formula & symmetry & system & functional & remark & result \\
\hline
GdTlSe2 & R-3m & (11-20) surface, 6.2 Å film & hybrid DFT (HSE06) & - & EA 3.22 eV \\
Nb1 S3 Te1 W1 & Pm & neutral Te antisite on the W site ($\mathrm{Te_{W}}$), 36-atom supercell & HSE06+D3(BJ) & - & electronic density of states near the Fermi level (within about 0.4 eV) 0.288 states/eV per atom \\
Ge1 K1 Te3 & P$\bar{1}$ & - & DFT-PBEsol & - & E$_{form}$ -0.37 eV atom⁻¹ \\
O4 S1 Te1 & Cc & Cl atom occupying an O lattice site ($\mathrm{Cl_{O}}$) (site 2 of 4), 1 out of 16 & hybrid DFT (HSE06) & - & length of lattice vector a 8.381 Å; b-axis lattice constant 12.62 Å; c-axis length 4.623 Å; mean dopant–nearest-neighbour distance 2.341 Å; ΔV$_{atom}$/V$_{atom}$ 9.675 % \\
CaIrInGa2Al & Pmma & (001) surface, 14.2 Å film & optB88-vdW & - & theoretical band gap 0.00 eV \\
Mg3Au2Ag2 & R-3m & (0001) surface, 13.4 Å film & DFT-PBEsol & - & theoretical band gap 0.00 eV \\
Y2ScGe2 & P4/mbm & (100) surface, 10.9 Å film & vdW-DF3-opt1 & - & WF 3.26 eV \\
B6 C1 Li1 & Amm2 & neutral B-site vacancy ($\mathrm{V_{B}}$) (site 2 of 5), 64-atom supercell & MS-B86bl & - & total spin moment m$_{s}$ of the cell 1 Bohr magnetons; largest atomic spin magnetic moment 0.360 Bohr magnetons \\
(110) C5 Ti6 surface & C2/m & d$_{slab}$ = 13.1 Å & DFT (r2SCAN) & - & γ$_{surf}$ 2.92 J m⁻² \\
(001) Ni1 Sb1 Te1 surface & P2$_{1}$3 & d$_{slab}$ = 9.4 Å & DFT (LDA) & - & WF 4.70 eV \\
Ca2TeCl2 & P-3m1 & - & hybrid DFT (HSE06) & doubtful & directionally averaged hole effective mass (harmonic mean) 0.595 mₑ \\
(11$\bar{2}$0) S1 Sc2 Te1 surface & P6$_{3}$/mmc & d$_{slab}$ = 7.6 Å & DFT (r2SCAN) & - & electronic density of states near the Fermi level (within about 0.4 eV) 0.668 states/eV per atom \\